First-principles data

crystal, system, method, remark, result
NaNbO3 perovskite, "stress-free, space group Cc, pseudocubic axes a ≤ b ≤ c", r2SCAN+rVV10, not checked against measurements; functionals give different space groups, mean bond angle at the anions that join octahedra 154.4 degrees; largest deviation of a cell angle from 90° 0.9 degrees
"a-InGaZnO4 surface, OH coverage 6.9 nm⁻²", "reaction O-H* + O-Hf(NEtMe)3* → (O)2Hf(NEtMe)2* + HNEtMe (later ligand exchange; following O-H* + Hf(NEtMe)4 → O-Hf(NEtMe)3* + HNEtMe; the grafted Hf is bonded to two O of the surface), 1.16 nm² cell", rev-vdW-DF2//r2SCAN+rVV10, not checked against measurements; may be largely strain; one patch of a glass that a learned potential made, "reaction energy (to the adsorbed products, before desorption) 0.05 eV"